Calculated properties

compound; case; method; remark; result
a free-standing (110) film of 6 cation layers cut from tetragonal (P42/nmc) Hf0.5Zr0.5O2; indexed on a 3.6 × 3.6 × 5.2 Å cell, Hf and Zr in alternate planes, with 2 × (O added as a peroxide) on each face per 26 Å² cell; HSE06 on r²SCAN+rVV10 geometries; "not checked against measurements; it may have no barrier to the lower form; only metastable; the k-mesh can miss a band edge"; electron affinity from the bulk CBM, averaged over both surfaces 3.28 eV
Hf(CH3O)(MeCp)2(CH3) adsorbed on Hf/N-terminated HfN(100); -; r²SCAN+rVV10//rev-vdW-DF2; the same calculation in rev-vdW-DF2 missed its lab check on binding energies; "ΔG of adsorption at 200 °C and a pressure of 10 Pa, harmonic adsorbate model -1.34 eV; ΔG of adsorption at 300 °C and a pressure of 10 Pa, harmonic adsorbate model -1.02 eV; ΔG of adsorption at 400 °C and a pressure of 10 Pa, harmonic adsorbate model -0.70 eV"
bare W(110); band of the S-C stretch of CH2 bonded to C and S (one mode per cell) at the reacting site after the step EtSH → SEt* + H* (EtSH dissociates at a bond to H), 1.1 nm² cell; rev-vdW-DF2; "not checked against measurements; the product may have lower forms"; infrared intensity per cell for polarization perpendicular to the surface 0.3 km/mol
reaction AlH(N(CH3)3)* → AlH* + N(CH3)3* on Al/Cu-terminated θ-CuAl2(101); -; rev-vdW-DF2; -; "Al-N separation at the saddle point for the dissociating bond 3.35 angstrom; magnitude of the TS imaginary frequency with the slab atoms held fixed 32 cm^-1; Q_ads^TS (Bader, net) 0.34 e; zero-point energy correction to the forward activation energy -0.08 eV"
aqueous cleavage of the Si-O bond of SiF3-OAl(OH)3⁻ (a cluster model of a silicate of Al) by acid hydrolysis with H3O⁺; 3 additional explicit water molecules, 1 M etchant, associative mechanism; r²SCAN-D4/SMD//B3LYP-D4; "this method missed its lab check; includes the metal's uptake of water; the metal may hold too few waters; forms with a further bridge, which can be much lower, were left out"; free energy of the product complex with respect to the isolated reactants at 25 °C 1.8 kJ/mol
C vacancy near the interface of SiO2 on the (1-100) face of 4H-SiC; 1.2 Å past interface 2 into 4H-SiC, position bonded to 4 silicon atoms; HSE06 hybrid DFT; "one site in one model; not converged with the cell's size; this method missed its lab check"; effective correlation energy U for defect charge q = +1 -0.10 eV
P diffusion along the (11-22)[1-100] symmetric tilt grain boundary in hcp Ru; -; r2SCAN meta-GGA; this method missed its lab check; segregation energy relative to the most stable site in bulk Ru (negative = favourable) -0.64 eV
Ti on Si's site near the interface of SiO2 on Si3N4; 1.1 Å into the amorphous SiO2 from interface 2, at a site bonded to 1 N + 3 O; HISS; "one site in one model; shallow levels aren't counted"; "stable charge state at the a-Si3N4 VBM 0.00 e; q(EF = E_CBM), a-Si3N4 -1 e"
baddeleyite-type hafnia; substitutional Li on the Hf site, charge -1, C1 symmetry, atom: the defect's Li, with 5 O as neighbours; r2SCAN meta-GGA; -; "highest single-atom vibrational wavenumber with all other atoms frozen 413 cm^-1; second-highest vibrational wavenumber from the single-atom partial Hessian (all other atoms frozen) 326 cm^-1; Einstein wavenumber along the softest principal axis (all other atoms fixed) 257 cm^-1"
fluorinated rutile SnO2(110), with 9.3 F per nm²; ligand transfer F* + Hhfac → hfac* + HF, which hands hfac to a top Sn atom (originally bonded to 5 O and 1 F), 1.29 nm² cell; r²SCAN+rVV10; sensitive to the slab's thickness; "O-Sn separation at the saddle point (bond formed in the reaction) 2.05 angstrom; H-F separation at the saddle point (bond formed in the reaction) 1.03 angstrom; interatomic H-O distance in the activated complex (bond cleaved by the reaction) 1.34 angstrom; interatomic F-Sn distance in the activated complex (bond cleaved by the reaction) 2.64 angstrom; lower bound on the magnitude of the transition-state imaginary frequency 97 cm^-1"
the first intermediate in the aqueous cleavage of the Si-Si bond of SiH-Si at a corner of a ten-atom cage cut from silicon and capped with H, as on a (111) face (a cluster model of silicon) by OH⁻; "3 further explicit waters, etchant at 1 mol/L, associative path; at this point: adduct"; B3LYP-D4/C-PCM; -; "Si–Si distance to the leaving group 2.862 angstrom; interatomic distance between Si and O in the new bond 1.782 angstrom; new bond–leaving group bond angle 176 degrees"
gaseous WH6; name: tungsten hexahydride; binary-encounter-Bethe (BEB) theory on G0W0 levels//ωB97X-D3(BJ); not checked against measurements; "total electron-impact ionization cross section at 100 eV 8.30 Å²; total electron-impact ionization cross section at 200 eV 6.34 Å²; total electron-impact ionization cross section at 500 eV 3.62 Å²; total electron-impact ionization cross section at 1000 eV 2.17 Å²"
a 4-atom Zn cluster on 4H-SiC(0001), with one H on each top Si atom; lowest flat-lying form; r²SCAN+rVV10; -; "minimum Zn-Zn interatomic distance in the cluster 2.63 angstrom; shortest distance to a surface H atom 2.71 angstrom; qB(cluster) 0.09 e; μ_spin(cluster), Hirshfeld 0.0 μB; adhesion energy relative to the free cluster frozen in its supported geometry (positive = bound) 0.61 eV"
amorphous HfO2 on amorphous In3GaZn2O8; "Hf atom (bonded to 7 O at 2.05 to 2.63 Å; 3.5 Å from the defect's centre; 2.4 Å into the amorphous HfO2 from the interface) at an O vacancy (charge +2; 0.4 Å into the amorphous HfO2 from the interface) in a stack"; r²SCAN ΔSCF on HSE06 geometries; "atoms' shifts narrowly missed their lab check; one small model of the interface; includes a wider rearrangement of the stack; atoms move off their sites; the frozen core made Hf's shifts 21% too large in test molecules"; Hf 4f binding energy shift with respect to the same atom without the defect 0.46 eV
the reaction CH3OH* → CH2OH* + H* on Mo(321) precovered with 2.7 CH2CHCH2 per nm²; 1.11 nm² cell; rev-vdW-DF2; the layer rearranges into a higher form than its reference, and a lower one may exist; "C-H separation at the saddle point for the dissociating bond 1.45 angstrom; magnitude of the TS imaginary frequency with the slab atoms held fixed 997 cm^-1; Q_ads^TS (Bader, net) -0.38 e; zero-point energy correction to the forward activation energy -0.16 eV"
hydroxylated α-cristobalite SiO2(101) (single silanols, 4.9 OH/nm²); those unreacted O-H bonds that were held in place (6 per cell) around the step O-Hf(NEtMe)(OH)2* + H2O → O-Hf(OH)3* + HNEtMe (earlier: Hf(NEtMe)4 binds at O-H and loses NEtMe as HNEtMe, then H2O replaces the grafted group's NEtMe with OH, releasing HNEtMe (twice)), cell area 1.6 nm²; finite-field PBEsol; "not checked against measurements; each bond is taken as a local mode"; total IR intensity of their stretching modes before the reaction step (electric field normal to the surface) 606 km/mol